First-principles data

## W5Li7O16 (#1)
r2SCAN+U results
K0: 92 GPa

## MoZr2O6 (#12)
DFT-r2SCAN results
K0: 230 GPa

## sodium tetratellurite (#2)
DFT-r2SCAN results
K0: 31 GPa

## D03 Fe3Ga (Fm-3m)
DFT-PBEsol results
K0: 205 GPa

## SnPb3Te4 (#123)
r2SCAN+rVV10 results
K0: 45 GPa

## Ba3AlP3 (Cmce)
DFT-r2SCAN results
K0: 43 GPa

## Co12BaSi6 (#166), non-spin-polarized
DFT-r2SCAN results
K0: 145 GPa

## In3Te (#166)
r2SCAN+rVV10 results
K0: 40 GPa

## TaLi7O6 (#1)
DFT-r2SCAN results
K0: 100 GPa

## Hg3Se2Cl2 (I213)
r2SCAN+rVV10 results
K0: 28 GPa

## ScInTe3 (R3m)
r2SCAN+rVV10 results
K0: 30 GPa

## SnAlAgTe4 (#82)
r2SCAN+rVV10 results
K0: 30 GPa

## HgAg2GeSe3S (#31)
r2SCAN+rVV10 results
K0: 51 GPa

## YPd2Al (P63/mmc)
DFT-r2SCAN results
K0: 113 GPa

## LiInSi2O6 (C2/c)
r2SCAN+rVV10 results
K0: 115 GPa

## NdZnAsO (P4/nmm)
r2SCAN+rVV10 results
K0: 82 GPa